Simulation summary

Formula & Case & Method & Remark & Result \\
\hline
the reaction BH2OC(CF3)(CHC(CF3)(O))* → BHOC(CF3)(CHC(CF3)(O))* + H* on Ru(0001) & - & harmonic transition-state theory on RPBE//rev-vdW-DF2 & a lower, chelated state may have been missed; DFT didn't follow the whole path & base-10 logarithm of the forward reaction rate constant in s⁻¹ at 200 °C 11.7; base-10 logarithm of the forward reaction rate constant in s⁻¹ at 300 °C 11.9; base-10 logarithm of the forward reaction rate constant in s⁻¹ at 400 °C 12.0 \\
HCl* decomposition into Cl* and H* on the Al-terminated (110) surface of Al$_3$Ta precovered with 9.3 C atoms per nm² & surface cell area 1.4 nm² & harmonic transition-state theory on RPBE//rev-vdW-DF2 & the surface itself rearranges; an adsorbed state may be short-lived; the layer has a lower arrangement that the search missed; the barrier may be far too high, as the path may not begin at the reactant's lowest pose; the layer rearranges into a higher form than its reference, and a lower one may exist; the search may have missed a lower arrangement of the layer; may include a further rebuilding of the surface & base-10 logarithm of the forward reaction rate constant in s⁻¹ at 200 °C 7.3; base-10 logarithm of the forward reaction rate constant in s⁻¹ at 300 °C 8.2; base-10 logarithm of the forward reaction rate constant in s⁻¹ at 400 °C 8.8 \\
reaction Mo(CH2CHCH2)Cp(CO)2* → Mo(CH2CHCH)Cp(CO)2* + H* on Mo(110) precovered with 11.4 O per nm² & surface cell area 1.75 nm² & harmonic transition-state theory on r²SCAN+rVV10//rev-vdW-DF2 & the same calculation in rev-vdW-DF2 missed its lab check on clean surfaces' barriers; the layer rearranges into a higher form than its reference, and a lower one may exist; the layer has a lower arrangement that the search missed; may be too fast, as any rise to the separated fragments isn't counted & base-10 logarithm of the forward reaction rate constant in s⁻¹ at 200 °C 8.1; base-10 logarithm of the forward reaction rate constant in s⁻¹ at 300 °C 8.9; base-10 logarithm of the forward reaction rate constant in s⁻¹ at 400 °C 9.5 \\
elementary step CH$_3$CH* + * → CH$_3$C* + H* on NiAl(100) with Al termination & - & harmonic transition-state theory on optB88-vdW//rev-vdW-DF2 & the same calculation in rev-vdW-DF2 missed its lab check on barriers & base-10 logarithm of the forward reaction rate constant in s⁻¹ at 200 °C 0.1; base-10 logarithm of the forward reaction rate constant in s⁻¹ at 300 °C 2.5; base-10 logarithm of the forward reaction rate constant in s⁻¹ at 400 °C 4.2; log10(k$_{rev}$/s⁻¹) at 300 °C, per site at unit coverages 0.9 \\
the reaction Cu(dmap)* → Cu(CH3N(CH3)CH2C(CH3)O)* + H* on Al/Cu-terminated η2-CuAl(001) (axes b < c < a) & dmap: 1-dimethylamino-2-propoxide & harmonic transition-state theory on RPBE//rev-vdW-DF2 & the barrier may be too low, as DFT didn't follow the whole path & base-10 logarithm of the forward reaction rate constant in s⁻¹ at 200 °C -1.4; base-10 logarithm of the forward reaction rate constant in s⁻¹ at 300 °C 1.2; base-10 logarithm of the forward reaction rate constant in s⁻¹ at 400 °C 3.0; log10(k$_{rev}$/s⁻¹) at 300 °C, per site at unit coverages 5.8 \\
the reaction HCOOH* → CHOH* + O* on Ir(111) precovered with 7.8 Cl per nm² & 1.03 nm² cell & harmonic transition-state theory on RPBE//rev-vdW-DF2 & the layer rearranges into a higher form than its reference, and a lower one may exist; the search may have missed a lower arrangement of the layer & base-10 logarithm of the forward reaction rate constant in s⁻¹ at 200 °C -16.5; base-10 logarithm of the forward reaction rate constant in s⁻¹ at 300 °C -11.9; base-10 logarithm of the forward reaction rate constant in s⁻¹ at 400 °C -8.6; log10(k$_{rev}$/s⁻¹) at 300 °C, per site at unit coverages 6.0; common logarithm of the reaction probability per surface collision from the gas phase at 300 °C, layer blocking not included -28.2 \\
reaction Cu(acac)* → Cu(CH3C(O)CHC(CH2)O)* + H* on Al/Cu-terminated θ-CuAl2(101) & acac: acetylacetonate & harmonic transition-state theory on r²SCAN+rVV10//rev-vdW-DF2 & the same calculation in rev-vdW-DF2 missed its lab check on barriers & base-10 logarithm of the forward reaction rate constant in s⁻¹ at 200 °C 1.2; base-10 logarithm of the forward reaction rate constant in s⁻¹ at 300 °C 3.0; base-10 logarithm of the forward reaction rate constant in s⁻¹ at 400 °C 4.3 \\
AlCpCl2(ads) → AlCpCl(ads) + Cl(ads) on Al/Rh-terminated RhAl (110) & - & harmonic transition-state theory on optB88-vdW//rev-vdW-DF2 & the same calculation in rev-vdW-DF2 missed its lab check on barriers; an adsorbate's ring lies on the surface, and has nearly left its metal & base-10 logarithm of the forward reaction rate constant in s⁻¹ at 200 °C 9.6; base-10 logarithm of the forward reaction rate constant in s⁻¹ at 300 °C 10.1; base-10 logarithm of the forward reaction rate constant in s⁻¹ at 400 °C 10.4; log10(k$_{rev}$/s⁻¹) at 300 °C, per site at unit coverages 9.7 \\
CH$_2$CC* → CHCC* + H* on the Al-terminated D0₂₃ ZrAl$_3$(110) surface & - & harmonic transition-state theory on optB88-vdW//rev-vdW-DF2 & the same calculation in rev-vdW-DF2 missed its lab check on barriers & base-10 logarithm of the forward reaction rate constant in s⁻¹ at 200 °C 0.7; base-10 logarithm of the forward reaction rate constant in s⁻¹ at 300 °C 2.9; base-10 logarithm of the forward reaction rate constant in s⁻¹ at 400 °C 4.5 \\
reaction SiH$_3$CH$_3$* → SiH$_2$CH$_3$* + H* on Si-terminated CoSi$_2$(111) precovered with 3.4 (EtCp) per nm² & surface cell area 1.49 nm² & harmonic transition-state theory on rev-vdW-DF2 & this method missed its lab check on clean surfaces' barriers; the layer has a lower arrangement that the search missed; the barrier may be too high, as the path starts above the reactants' lowest state & base-10 logarithm of the forward reaction rate constant in s⁻¹ at 200 °C -3.5; base-10 logarithm of the forward reaction rate constant in s⁻¹ at 300 °C -1.0; base-10 logarithm of the forward reaction rate constant in s⁻¹ at 400 °C 0.8; common logarithm of the reaction probability per surface collision from the gas phase at 300 °C, layer blocking not included -13.4 \\
surface reaction Si(CH$_3$)$_2$(OC(CH$_3$)(CHC(CH$_3$)(O)))(ads) → Si(CH$_3$)(OC(CH$_3$)(CHC(CH$_3$)(O)))(ads) + CH$_3$(ads) on Pt(111) & - & harmonic transition-state theory on r²SCAN+rVV10//rev-vdW-DF2 & the same calculation in rev-vdW-DF2 missed its lab check on barriers & base-10 logarithm of the forward reaction rate constant in s⁻¹ at 200 °C 8.3; base-10 logarithm of the forward reaction rate constant in s⁻¹ at 300 °C 9.0; base-10 logarithm of the forward reaction rate constant in s⁻¹ at 400 °C 9.5; log10(k$_{rev}$/s⁻¹) at 300 °C, per site at unit coverages 2.2 \\
surface step TiO(CH$_3$CH(CH$_3$)O)* → TiO* + CH$_3$CH(CH$_3$)O* on the N/Ti-terminated TiN(100) surface & - & harmonic transition-state theory on r²SCAN+rVV10//rev-vdW-DF2 & the same calculation in rev-vdW-DF2 missed its lab check on barriers & base-10 logarithm of the forward reaction rate constant in s⁻¹ at 200 °C -7.9; base-10 logarithm of the forward reaction rate constant in s⁻¹ at 300 °C -4.3; base-10 logarithm of the forward reaction rate constant in s⁻¹ at 400 °C -1.7; log10(k$_{rev}$/s⁻¹) at 300 °C, per site at unit coverages 8.7 \\
SiHCl$_3$* → SiCl$_3$* + H* on Cl-precovered, Si-terminated tetragonal MoSi$_2$(112) (8.1 Cl/nm²) & surface cell area 1.24 nm² & harmonic transition-state theory on rev-vdW-DF2 & this method missed its lab check on clean surfaces' barriers; the surface itself rearranges; the layer has a lower arrangement that the search missed; the layer rearranges into a higher form than its reference, and a lower one may exist; may include a further rebuilding of the surface; may be too fast, as any rise to the separated fragments isn't counted & base-10 logarithm of the forward reaction rate constant in s⁻¹ at 200 °C -11.8; base-10 logarithm of the forward reaction rate constant in s⁻¹ at 300 °C -7.6; base-10 logarithm of the forward reaction rate constant in s⁻¹ at 400 °C -4.7 \\
elementary step CHCCHO* + * → CHCCO* + H* on Rh(100) & - & harmonic transition-state theory on rev-vdW-DF2 & this method missed its lab check on barriers & base-10 logarithm of the forward reaction rate constant in s⁻¹ at 200 °C 5.9; base-10 logarithm of the forward reaction rate constant in s⁻¹ at 300 °C 7.3; base-10 logarithm of the forward reaction rate constant in s⁻¹ at 400 °C 8.4; log10(k$_{rev}$/s⁻¹) at 300 °C, per site at unit coverages 5.0; log10 of the fraction of gas-phase collisions with the surface that lead to reaction at 300 °C 0.0 \\
the reaction Al(CH3)(Cp)* → Al(CH3)* + (Cp)* on Al/Ru-terminated RuAl(110) & - & harmonic transition-state theory on rev-vdW-DF2 & this method missed its lab check on barriers; an adsorbate's ring lies on the surface, and has nearly left its metal & base-10 logarithm of the forward reaction rate constant in s⁻¹ at 200 °C 12.0; base-10 logarithm of the forward reaction rate constant in s⁻¹ at 300 °C 12.2; base-10 logarithm of the forward reaction rate constant in s⁻¹ at 400 °C 12.3 \\
the reaction Hf(N(CH3)2)3(NH2)* → Hf(HN(CH3)2)(N(CH3)2)2(NH)* on Hf/N-terminated HfN(100) & - & harmonic transition-state theory on RPBE//rev-vdW-DF2 & - & base-10 logarithm of the forward reaction rate constant in s⁻¹ at 200 °C -1.1; base-10 logarithm of the forward reaction rate constant in s⁻¹ at 300 °C 1.4; base-10 logarithm of the forward reaction rate constant in s⁻¹ at 400 °C 3.2; log10 of the reverse rate constant in s⁻¹ at 300 °C 4.5 \\
cyclo[C(CH$_2$)CHCHCHCH]* + * → cyclo[C(CH$_2$)CCHCHCH]* + H* on Si-terminated ZrSi$_2$(021), Miller indices referred to axes with c < a < b & - & harmonic transition-state theory on rev-vdW-DF2 & this method missed its lab check on barriers & base-10 logarithm of the forward reaction rate constant in s⁻¹ at 200 °C 6.0; base-10 logarithm of the forward reaction rate constant in s⁻¹ at 300 °C 7.2; base-10 logarithm of the forward reaction rate constant in s⁻¹ at 400 °C 8.1; log10(k$_{rev}$/s⁻¹) at 300 °C, per site at unit coverages 3.1; log10 of the fraction of gas-phase collisions with the surface that lead to reaction at 300 °C 0.0 \\
SiH$_3$CH$_3$* → CH$_3$* + SiH$_3$* on PF$_3$-precovered (2.6 nm⁻²) Ni/Si-terminated NiSi(111) & surface cell area 1.16 nm² & harmonic transition-state theory on rev-vdW-DF2 & this method missed its lab check on clean surfaces' barriers & base-10 logarithm of the forward reaction rate constant in s⁻¹ at 200 °C -4.0; base-10 logarithm of the forward reaction rate constant in s⁻¹ at 300 °C -1.3; base-10 logarithm of the forward reaction rate constant in s⁻¹ at 400 °C 0.7; log10(k$_{rev}$/s⁻¹) at 300 °C, per site at unit coverages -11.3; common logarithm of the reaction probability per surface collision from the gas phase at 300 °C, layer blocking not included -13.8 \\
Si$_3$H$_8$* → SiH$_3$SiHSiH$_3$* + H* on the Si-terminated Mo$_3$Si(110) surface with 3.7 PF$_3$/nm² preadsorbed & surface cell area 1.35 nm² & harmonic transition-state theory on rev-vdW-DF2 & this method missed its lab check on clean surfaces' barriers; the layer rearranges into a higher form than its reference, and a lower one may exist; the barrier may be too high, as the path starts above the reactants' lowest state & base-10 logarithm of the forward reaction rate constant in s⁻¹ at 200 °C 4.6; base-10 logarithm of the forward reaction rate constant in s⁻¹ at 300 °C 6.1; base-10 logarithm of the forward reaction rate constant in s⁻¹ at 400 °C 7.2; log10(k$_{rev}$/s⁻¹) at 300 °C, per site at unit coverages 4.0 \\
the reaction Si2Cl6* → SiCl2SiCl3* + Cl* on Si-terminated TaSi2(10-12) precovered with 15.7 F per nm² & 1.53 nm² cell & harmonic transition-state theory on rev-vdW-DF2 & this method missed its lab check on clean surfaces' barriers; the surface itself rearranges; the layer rearranges into a lower form than its reference; the layer has a lower arrangement that the search missed; the barrier may be far too high, as the path may not begin at the reactant's lowest pose; counts from the reactant's rearranged layer; the top may be too high, as its layer is in a higher form than the reactant's; the search may have missed a lower arrangement of the layer; may include a further rebuilding of the surface; no saddle was found on the path; may be too fast, as any rise to the separated fragments isn't counted & base-10 logarithm of the forward reaction rate constant in s⁻¹ at 200 °C -11.8; base-10 logarithm of the forward reaction rate constant in s⁻¹ at 300 °C -7.3; base-10 logarithm of the forward reaction rate constant in s⁻¹ at 400 °C -4.1 \\